{"formula": "HfZrO4", "sg": "P21", "xc": "PBE", "lattice constant a [Å]": 5.171, "lattice constant b [Å]": 5.224, "lattice constant c [Å]": 5.352, "density [g/cm³]": 7.777, "mean distance to the nearest neighbour [Å]": 2.092, "β of the conventional cell [°]": 99.71}
{"formula": "TiV3Al2C2", "sg": "P3m1", "case": "neutral Al-on-Ti antisite defect (Al(Ti)), 32-atom simulation cell, with respect to the elemental phases", "xc": "SevenNet-l3i5 (machine-learned potential)", "defect formation energy [eV]": 1.53}
{"formula": "CdSiS3", "sg": "P3m1", "case": "2D sheet, number of layers: 2", "xc": "PBE+D3(BJ)", "density of states at the Fermi level [states/eV per atom]": 0.314}
{"formula": "CaFeCoP2", "sg": "I-4m2", "case": "(100) facet, d_slab = 3.8 Å", "xc": "LDA", "remark": "doubtful", "work function [eV]": 4.15}
{"formula": "HfO2", "case": "(001) surface slab, thickness ≈ 8 Å, Si substituted for the outermost Hf", "xc": "PBEsol", "ionization potential [eV]": 7.28}
{"formula": "MgZnCdO3", "sg": "Cm", "xc": "SevenNet-l3i5 (machine-learned potential)", "shear modulus (Hill average) [GPa]": 32.33, "Young's modulus (Hill average) [GPa]": 88.36, "highest zone-centre vibration of the computed cell [cm⁻¹]": 548.5, "energy of mixing from MgZn2O3 and MgCd2O3 in the Cm structure [meV/atom]": 6.104}
{"formula": "TiGe2", "case": "(010) film, about 11 Å thick, with Al for the outermost Ge", "xc": "PBEsol", "density of states within about 0.2 eV of the Fermi level [states/eV per atom]": 0.696}
{"formula": "PdAu", "sg": "Pm-3m", "case": "(110) facet, d_slab = 13.7 Å", "xc": "rev-vdW-DF2", "remark": "doubtful: it includes the strain energy of another functional's geometry", "surface energy [J/m²]": 1.50}
{"formula": "Cs2Pb2Cl3I2Br", "sg": "Pmmm", "xc": "PBEsol", "volume [Å³ per atom]": 40.8}
{"formula": "InAlPSb", "sg": "R3m", "case": "Be dopant on an Al site (BeAl), dopant: Be, 14.3%", "xc": "r2SCAN", "theoretical widest gap near the Fermi level [eV]": 0.547, "theoretical gap between filled and empty levels [eV]": 0.000}
{"formula": "Ti8CN3", "sg": "C222", "xc": "AM05", "remark": "doubtful: it includes the strain energy of another functional's geometry", "energy of mixing from Ti2N and Ti2C in the I41/amd structure [meV/atom]": -6.864}
{"formula": "Bi2Te3", "sg": "R-3m", "case": "2D sheet, number of layers: 2", "measured": "bulk Bi2Te3 (R-3m): smallest direct gap = 0.18 eV", "xc": "HSE06@PBE", "theoretical smallest direct gap [eV]": 0.861}
{"formula": "RuNiAl2", "sg": "P4/mmm", "case": "(110) facet, d_slab = 8.4 Å", "xc": "PBE", "density of states within about 0.2 eV of the Fermi level [states/eV per atom]": 0.544}
{"formula": "Mg2ZnO3", "sg": "Immm", "case": "(001) facet, d_slab = 18.2 Å", "xc": "PBE", "mean distance to the nearest neighbour [Å]": 2.088, "distance between the film's outermost nuclei [Å]": 16.63, "shortest distance between two atoms [Å]": 2.008}
{"formula": "hcp Hf", "sg": "P63/mmc", "xc": "r2SCAN", "remark": "doubtful", "mean Fermi velocity [10⁵ m/s]": 4.286}
{"formula": "elpasolite Cs2NaYF6", "sg": "Fm-3m", "case": "S dopant on a F site (SF), dopant: S, 8.33%", "xc": "r2SCAN", "net spin moment of the cell [μB]": 0.999, "largest spin moment on one atom [μB]": 0.525}